- H-decorated O vacancy near the interface of amorphous SiO2 on amorphous InGaZnO4 (interface model 2), z = 1.3 Å into amorphous InGaZnO4, with z = 0 at interface 2: TASK (remark: one site in one model; shallow levels aren't counted; the passivant doesn't stay bonded at the defect; its depth differs with its charge) stable charge with the Fermi level at the VBM of amorphous InGaZnO4 3 e, stable charge with the Fermi level at the CBM of amorphous InGaZnO4 1 e
- interstitial O near the interface of amorphous Al2O3 on amorphous InGaZnO4, 2.3 Å into the amorphous InGaZnO4 from interface 1, bonded to 2 O at charge +2, bonded to 2 Ga + 1 Zn at charge -2: HISS (remark: one site in one model; shallow levels aren't counted; includes a wider rearrangement of the stack; the defect moves or rebonds away from this site) stable charge with the Fermi level at the VBM of amorphous InGaZnO4 2 e, stable charge with the Fermi level at the CBM of amorphous InGaZnO4 -2 e